formula & symmetry & functional & lowest optical phonon at the zone centre (negative if imaginary) [cm⁻¹] \\
\hline
Ba₂Pt₃ & No. 64 & DFT (PBEsol) & 48.72 \\